Computed values

AsCl<sub>5</sub> in Pmmn; rev-vdW-DF2; cell volume per atom: 27.9 Å³/atom